Q: What does ωB97M-V//ωB97X-D3(BJ) give for gaseous CoH(cod) (name: (1,5-cyclooctadiene)hydridocobalt) (remark: spin-contaminated)?
A: The Co 3d share of the extra electron's orbital in the relaxed anion is 95 % and the root-mean-square radius of the extra electron's orbital in the relaxed anion is 0.9 Å.